Simulation summary

Calculations on the reaction H* + H* → H2(g) (recombinative desorption) at the two atoms of one dimer (Si-H and Si-H) on Si(001) surface with a 2×1 surface unit cell and H termination (surface supercell of 2.36 nm²) with transition-state theory on RPBE//r2SCAN+rVV10 (remark: r2SCAN+rVV10 missed its lab check on barriers) yield a log10 of the rate constant of crossing the barrier in s⁻¹ (400 °C) of -5.1, a log10 of the rate constant of crossing the barrier in s⁻¹ (600 °C) of -0.8, a log10 of the rate constant of crossing the barrier in s⁻¹ (800 °C) of 1.8 and a log10 of the rate constant of crossing the barrier in s⁻¹ (1000 °C) of 3.7. With transition-state theory on HSE06-D3(BJ)//r2SCAN+rVV10, we obtain for the reaction SiHCl2* → SiCl2* + H* (decomposition of an adsorbed fragment; the group's H moves to a surface Si atom that is three or more bonds from its site, and its Si atom bonds to a surface Ge atom that is two bonds from its site) at the two atoms of one dimer (Si-SiHCl2 and Si-H) on otherwise clean Si0.5Ge0.5(001)-(2×1) coherently strained to Si (−2.0% strain) (surface supercell of 2.36 nm²) (remark: r2SCAN+rVV10 missed its lab check on barriers; a lower path may exist; one random arrangement of the alloy; the reference surface relaxed to a lower form) a log10 of the rate constant of crossing the barrier in s⁻¹ (400 °C) of -1.3, a log10 of the rate constant of crossing the barrier in s⁻¹ (600 °C) of 1.9, a log10 of the rate constant of crossing the barrier in s⁻¹ (800 °C) of 3.9 and a log10 of the rate constant of crossing the barrier in s⁻¹ (1000 °C) of 5.3. Calculations on the reaction O-SiMe3* + NH3 → O-H* + SiMe3(NH2) (inhibitor's displacement; following O-H* + SiMe3(NMe2) → O-SiMe3* + HNMe2; the grafted Si is bonded to one O of the surface) on low-cristobalite SiO2(101) with 4.9 single silanol groups per square nanometre (surface supercell of 1.63 nm²) with transition-state theory on ωB97M-V//r2SCAN+rVV10 with a CCSD(T) cluster correction (remark: not checked against measurements; a higher saddle may lie on the way) yield a log10 of the rate constant of crossing the barrier in s⁻¹ (from the adsorbed state, 300 °C) of -4.0 and a log10 of the rate constant of crossing the barrier in s⁻¹ (from the adsorbed state, 400 °C) of -1.7.